Simulation summary

## SnTe (P63/mmc)
r²SCAN+rVV10 results
density: 6.35 g/cm3
formation energy ΔE_cp relative to the most competing phases: 68 meV per atom
cohesive energy per atom: 3.20 eV atom⁻¹
density of states at the Fermi energy: 0.15 per eV per atom
experiment: SnTe (Fm-3m): cohesive energy 568 kJ/mol (heats of formation); SnTe (cubic, Fm-3m): density 6.45 g/cm³

## Sn4TeBr6 (Cm)
r²SCAN+rVV10 results
density: 5.21 g/cm3
formation energy ΔE_cp relative to the most competing phases: 30 meV per atom
cohesive energy per atom: 3.00 eV atom⁻¹

## Pd₃Tl₇ (P6₃mc)
r²SCAN results
density: 12.18 g/cm3
formation energy ΔE_cp relative to the most competing phases: 62 meV per atom
cohesive energy per atom: 2.78 eV atom⁻¹
density of states at the Fermi energy: 0.43 per eV per atom

## Y₃GePo₂ (P-3m1)
r²SCAN+rVV10 results
density: 7.11 g/cm3
formation energy ΔE_cp relative to the most competing phases: 16 meV per atom
cohesive energy per atom: 4.91 eV atom⁻¹
density of states at the Fermi energy: 0.35 per eV per atom

## Na₂Li₃Hg₃ (P6₃/mcm)
r²SCAN+rVV10 results
density: 6.30 g/cm3
formation energy ΔE_cp relative to the most competing phases: 104 meV per atom
cohesive energy per atom: 1.35 eV atom⁻¹
density of states at the Fermi energy: 0.41 per eV per atom

## YPd₂Be₄ (I4/mmm)
GGA-PBEsol results
density: 6.40 g/cm3
density of states at the Fermi energy: 0.24 per eV per atom

## Li7Mg4Cu7Sb2 (P-3m1)
r²SCAN results
density: 4.25 g/cm3
formation energy ΔE_cp relative to the most competing phases: 50 meV per atom
cohesive energy per atom: 2.83 eV atom⁻¹
density of states at the Fermi energy: 0.15 per eV per atom

## Ba₄Pd₃Si₅ (P-6m2)
r²SCAN results
density: 5.40 g/cm3
formation energy ΔE_cp relative to the most competing phases: 69 meV per atom
cohesive energy per atom: 4.31 eV atom⁻¹
density of states at the Fermi energy: 0.86 per eV per atom

## Sr3SnN (Pm-3m)
r²SCAN results
density: 4.58 g/cm3
formation energy ΔE_cp relative to the most competing phases: -30 meV per atom
density of states at the Fermi energy: 0.77 per eV per atom

## LuHf₂Ru₃Si₃ (Ima2)
r²SCAN+rVV10 results
density: 10.81 g/cm3
formation energy ΔE_cp relative to the most competing phases: -9 meV per atom
cohesive energy per atom: 6.81 eV atom⁻¹
density of states at the Fermi energy: 0.32 per eV per atom

## ThPa3Co4Sn4 (R3m)
r²SCAN results
density: 10.29 g/cm3
formation energy ΔE_cp relative to the most competing phases: 2 meV per atom
cohesive energy per atom: 5.15 eV atom⁻¹
density of states at the Fermi energy: 0.55 per eV per atom

## SrPbF6 (R-3)
GGA-PBEsol results
density: 6.24 g/cm3

## ZrOsP (Pnma)
r²SCAN results
density: 11.25 g/cm3
formation energy ΔE_cp relative to the most competing phases: 11 meV per atom
cohesive energy per atom: 6.76 eV atom⁻¹
density of states at the Fermi energy: 0.53 per eV per atom

## Li₂PtAu (I4/mmm)
GGA-PBEsol results
density: 12.20 g/cm3
density of states at the Fermi energy: 0.27 per eV per atom

## Nb2CS2 (R-3m)
r²SCAN+D3 results
density: 5.54 g/cm3
density of states at the Fermi energy: 0.16 per eV per atom

## Y2ZrO5 (P-1)
r²SCAN results
density: 5.30 g/cm3
cohesive energy per atom: 7.32 eV atom⁻¹

## VSbO₄ (C2)
r²SCAN results
density: 5.24 g/cm3
cohesive energy per atom: 5.14 eV atom⁻¹
experiment: VSbO4 (P42/mnm): density 5980 kg/m³

## PbZrO₃ (R3c)
r²SCAN results
density: 7.89 g/cm3
formation energy ΔE_cp relative to the most competing phases: 33 meV per atom
cohesive energy per atom: 6.12 eV atom⁻¹
experiment: PbZrO3 (Pbam): density 8.3 g/cm³

## PdPt₂In₂Sn (Cmmm)
r²SCAN+rVV10 results
density: 11.54 g/cm3
formation energy ΔE_cp relative to the most competing phases: 124 meV per atom
cohesive energy per atom: 4.72 eV atom⁻¹
density of states at the Fermi energy: 0.48 per eV per atom

## WAlGe (P3₂12)
r²SCAN results
density: 10.53 g/cm3
formation energy ΔE_cp relative to the most competing phases: 18 meV per atom
cohesive energy per atom: 5.22 eV atom⁻¹
density of states at the Fermi energy: 0.58 per eV per atom

## BaHfP₂ (R-3m)
HSE results
density: 6.41 g/cm3

## KYAs₂O₇ (C2)
r²SCAN+rVV10 results
density: 3.89 g/cm3
formation energy ΔE_cp relative to the most competing phases: 43 meV per atom
cohesive energy per atom: 5.04 eV atom⁻¹

## Ca₂MgCd₂ (I4/mmm)
r²SCAN results
density: 3.98 g/cm3
formation energy ΔE_cp relative to the most competing phases: 100 meV per atom
cohesive energy per atom: 1.82 eV atom⁻¹
density of states at the Fermi energy: 0.52 per eV per atom

## BaHg₂Sb₂ (I4/mmm)
GGA-PBEsol results
density: 8.68 g/cm3
density of states at the Fermi energy: 0.37 per eV per atom

## BaIrIn₂Pb₂ (Pmma)
r²SCAN results
density: 9.72 g/cm3
formation energy ΔE_cp relative to the most competing phases: 44 meV per atom
cohesive energy per atom: 3.69 eV atom⁻¹
density of states at the Fermi energy: 0.29 per eV per atom

## NaPb₅ (Cmmm)
r²SCAN results
density: 9.76 g/cm3
formation energy ΔE_cp relative to the most competing phases: 9 meV per atom
cohesive energy per atom: 2.63 eV atom⁻¹
density of states at the Fermi energy: 0.38 per eV per atom

## RbNa(IO₃)₂ (Pc)
r²SCAN results
density: 4.33 g/cm3
formation energy ΔE_cp relative to the most competing phases: 34 meV per atom
cohesive energy per atom: 3.09 eV atom⁻¹

## NaMgRhH₆ (F-43m)
LDA results
density: 3.48 g/cm3

## KSnAs (P6₃mc)
r²SCAN results
density: 4.06 g/cm3

## TlNb₃S₆ (P-62m)
r²SCAN results
density: 4.70 g/cm3
formation energy ΔE_cp relative to the most competing phases: 6 meV per atom
cohesive energy per atom: 5.11 eV atom⁻¹
density of states at the Fermi energy: 0.50 per eV per atom

## RbBiCl₂F₂ (P2₁/m)
r²SCAN+rVV10 results
density: 4.39 g/cm3
formation energy ΔE_cp relative to the most competing phases: 60 meV per atom
cohesive energy per atom: 3.50 eV atom⁻¹

## CaSnO3 (Cmcm)
r²SCAN results
density: 5.64 g/cm3
formation energy ΔE_cp relative to the most competing phases: 33 meV per atom
cohesive energy per atom: 5.24 eV atom⁻¹
experiment: CaSnO3 (perovskite type, Pnma): density 5.572 g/cm³ (X-ray cell volume)